First-principles data

At the r2SCAN meta-GGA level, orthorhombic ZrTiN (space group Pmn21) shows a bulk modulus of 194 GPa.